Computed values

Task: estimate the r²SCAN+U result for Rb2GaPuBr6 [P21/c].
Answer: average volume of rubidium atoms by Bader partitioning 30.2 Å^3, average volume of gallium atoms by Bader partitioning 24.2 Å^3, average volume of plutonium atoms by Bader partitioning 21.5 Å^3 and average volume of bromine atoms by Bader partitioning 43.5 Å^3

Task: estimate the r2SCAN result for Ag2AlTi2S6 [C2/m].
Answer: largest on-site spin moment (sphere-integrated) 0.39 μB

Task: estimate the r2SCAN result for Ba2Pd6Sb [C2/m].
Answer: magnitude of the Sb quadrupole coupling constant 29.3 MHz and highest pure quadrupole resonance frequency of antimony 8.11 MHz

Q: What does r2SCAN give for Hf [Fmm2]?
A: The bulk resistivity times mean free path along the axis where the product is largest is 13.5 ×10⁻¹⁶ Ω m² and the transport spin polarization is -5 %.

Task: estimate the r²SCAN+rVV10 result for Tl2In3I5 [C2/m].
Answer: elastic stiffness constant C11 21.8 GPa, elastic stiffness constant C12 19.6 GPa, elastic stiffness constant C13 12.2 GPa, elastic stiffness constant C22 27.1 GPa, elastic stiffness constant C23 7.0 GPa and elastic stiffness constant C33 34.3 GPa

Q: What does r2SCAN give for Nb2C [Pbcn]?
A: The unscreened Drude plasma energy is 2.71 eV, the minimum unscreened plasma energy over polarizations is 2.41 eV, the energy of the lowest-lying plasmon is 22.00 eV, the solar energy absorption of an opaque layer is 44 %, the luminous transmittance of a 10 nm thick film is 21 % and the hyperbolic bandwidth is 0.00 eV.

Task: estimate the r2SCAN result for Cs3F5 [Fdd2].
Answer: electron DOS mass mde 15 m_e, conduction-band effective DOS at 300 K 1.4e+21 cm⁻³, E(next same-spin CB) − E(lowest CB) 0.00 eV, hole effective mass 27 m_e, valence band DOS mass 15 m_e and Nv at 300 K 1.5e+21 cm⁻³

Task: estimate the r2SCAN result for ErMn12 [I-4m2].
Answer: max. spin moment in a sphere (excl. 4f moments) 3.78 μB and energy of the lowest competing magnetic order relative to the lowest altermagnetic order -21 meV per magnetic atom